ScPd8Ag2 (space group C2/m) by r2SCAN meta-GGA -> ε_2^inter(3 eV) 13, ε_2^inter(5 eV) 5.6
Ca2MgPt2Ge3 (space group Cm) by r2SCAN meta-GGA -> ε_2^inter(3 eV) 11, ε_2^inter(5 eV) 7.6
LaIn7 (space group Fm-3m) by r2SCAN meta-GGA -> ε_2^inter(0.5 eV) 172, ε_2^inter(0.75 eV) 90, ε_2^inter(1 eV) 47, ε_2^inter(1.25 eV) 39, ε_2^inter(1.5 eV) 36, ε_2^inter(2 eV) 19
InZnZr (space group C2/m) by r2SCAN meta-GGA -> ε_2^inter(3 eV) 13, ε_2^inter(5 eV) 13
TaV5 (space group P6_3/mmc) by r2SCAN meta-GGA -> ε_2^inter(0.5 eV) 80, ε_2^inter(0.75 eV) 54, ε_2^inter(1 eV) 45, ε_2^inter(1.25 eV) 41, ε_2^inter(1.5 eV) 43, ε_2^inter(2 eV) 42
Bi3Te (space group Pmm2) by r²SCAN+rVV10 -> ε_2^inter(0.5 eV) 96, ε_2^inter(0.75 eV) 122, ε_2^inter(1 eV) 86, ε_2^inter(1.25 eV) 41, ε_2^inter(1.5 eV) 21, ε_2^inter(2 eV) 9.6
NiPd2Zn4 (space group I4/mmm) by r2SCAN meta-GGA -> ε_2^inter(0.5 eV) 66, ε_2^inter(0.75 eV) 28, ε_2^inter(1 eV) 16, ε_2^inter(1.25 eV) 15, ε_2^inter(1.5 eV) 16, ε_2^inter(2 eV) 13
Au4Ge (space group Cmmm) by r2SCAN meta-GGA -> ε_2^inter(3 eV) 7.6, ε_2^inter(5 eV) 5.5
Nb2Rh4Zn3 (space group C2/m) by r2SCAN meta-GGA -> ε_2^inter(3 eV) 23, ε_2^inter(5 eV) 9.8
PtSn2Sr2 (space group C2/m) by r2SCAN meta-GGA -> ε_2^inter(0.5 eV) 29, ε_2^inter(0.75 eV) 20, ε_2^inter(1 eV) 14, ε_2^inter(1.25 eV) 13, ε_2^inter(1.5 eV) 15, ε_2^inter(2 eV) 12
La3Pt7B2 (space group R-3m) by r2SCAN meta-GGA -> ε_2^inter(0.5 eV) 54, ε_2^inter(0.75 eV) 41, ε_2^inter(1 eV) 32, ε_2^inter(1.25 eV) 27, ε_2^inter(1.5 eV) 26, ε_2^inter(2 eV) 21
O8Tc2Yb (space group P-3m1) by r²SCAN+rVV10 -> ε_2^inter(3 eV) 1.6, ε_2^inter(5 eV) 3.6
Sc3Ag2Al (space group P4/mmm) by r2SCAN meta-GGA -> ε_2^inter(0.5 eV) 54, ε_2^inter(0.75 eV) 37, ε_2^inter(1 eV) 21, ε_2^inter(1.25 eV) 22, ε_2^inter(1.5 eV) 21, ε_2^inter(2 eV) 15
HfZr3 (space group Pmm2) by r2SCAN meta-GGA -> ε_2^inter(0.5 eV) 31, ε_2^inter(0.75 eV) 53, ε_2^inter(1 eV) 42, ε_2^inter(1.25 eV) 36, ε_2^inter(1.5 eV) 35, ε_2^inter(2 eV) 29
BaPdSb3 (space group Cmcm) by r²SCAN+rVV10 -> ε_2^inter(3 eV) 12, ε_2^inter(5 eV) 7.1
GeMg2Rh4Sn (space group P4/mmm) by r2SCAN meta-GGA -> ε_2^inter(3 eV) 12, ε_2^inter(5 eV) 10
Sb8Se3 (space group R-3m) by r²SCAN+rVV10 -> ε_2^inter(3 eV) 22, ε_2^inter(5 eV) 4.8
Al3Ba (space group P6_3/mmc) by r2SCAN meta-GGA -> ε_2^inter(3 eV) 15, ε_2^inter(5 eV) 5.3
Al4InRh5 (space group P4/mmm) by r2SCAN meta-GGA -> ε_2^inter(3 eV) 11, ε_2^inter(5 eV) 5.4
Cr2MoV (space group F-43m) by r2SCAN meta-GGA -> ε_2^inter(3 eV) 28, ε_2^inter(5 eV) 13
AlRuSc4 (space group F-43m) by r2SCAN meta-GGA -> ε_2^inter(0.5 eV) 88, ε_2^inter(0.75 eV) 56, ε_2^inter(1 eV) 46, ε_2^inter(1.25 eV) 40, ε_2^inter(1.5 eV) 23, ε_2^inter(2 eV) 24
CuIrZn3 (space group C2/m) by r2SCAN meta-GGA -> ε_2^inter(0.5 eV) 64, ε_2^inter(0.75 eV) 51, ε_2^inter(1 eV) 32, ε_2^inter(1.25 eV) 30, ε_2^inter(1.5 eV) 26, ε_2^inter(2 eV) 18
CuGa5Sc (space group P4/mmm) by r2SCAN meta-GGA -> ε_2^inter(0.5 eV) 76, ε_2^inter(0.75 eV) 57, ε_2^inter(1 eV) 45, ε_2^inter(1.25 eV) 30, ε_2^inter(1.5 eV) 31, ε_2^inter(2 eV) 31
HfTa4W (space group C2/m) by r2SCAN meta-GGA -> ε_2^inter(0.5 eV) 75, ε_2^inter(0.75 eV) 41, ε_2^inter(1 eV) 25, ε_2^inter(1.25 eV) 25, ε_2^inter(1.5 eV) 19, ε_2^inter(2 eV) 13
La8RhAg2 (space group C2/m) by r2SCAN meta-GGA -> ε_2^inter(0.5 eV) 88, ε_2^inter(0.75 eV) 64, ε_2^inter(1 eV) 49, ε_2^inter(1.25 eV) 41, ε_2^inter(1.5 eV) 35, ε_2^inter(2 eV) 20
Al4La3Pt2 (space group C2/m) by r2SCAN meta-GGA -> ε_2^inter(3 eV) 9.1, ε_2^inter(5 eV) 7.4
RhSnY (space group Pnma) by r2SCAN meta-GGA -> ε_2^inter(0.5 eV) 53, ε_2^inter(0.75 eV) 49, ε_2^inter(1 eV) 31, ε_2^inter(1.25 eV) 18, ε_2^inter(1.5 eV) 13, ε_2^inter(2 eV) 13
V5MoSb2 (space group P-4m2) by r2SCAN meta-GGA -> ε_2^inter(0.5 eV) 64, ε_2^inter(0.75 eV) 44, ε_2^inter(1 eV) 39, ε_2^inter(1.25 eV) 44, ε_2^inter(1.5 eV) 43, ε_2^inter(2 eV) 36
Sc2W4Si5 (space group Ibam) by r2SCAN meta-GGA -> ε_2^inter(0.5 eV) 36, ε_2^inter(0.75 eV) 26, ε_2^inter(1 eV) 26, ε_2^inter(1.25 eV) 22, ε_2^inter(1.5 eV) 23, ε_2^inter(2 eV) 22
Ge2In2Sr (space group P-3m1) by r2SCAN meta-GGA -> ε_2^inter(0.5 eV) 10, ε_2^inter(0.75 eV) 3.5, ε_2^inter(1 eV) 2.6, ε_2^inter(1.25 eV) 6.3, ε_2^inter(1.5 eV) 12, ε_2^inter(2 eV) 20
CuMoTi4 (space group P4/mmm) by r2SCAN meta-GGA -> ε_2^inter(0.5 eV) 77, ε_2^inter(0.75 eV) 44, ε_2^inter(1 eV) 33, ε_2^inter(1.25 eV) 35, ε_2^inter(1.5 eV) 31, ε_2^inter(2 eV) 24
Mo5Nb6W (space group Immm) by r2SCAN meta-GGA -> ε_2^inter(3 eV) 21, ε_2^inter(5 eV) 21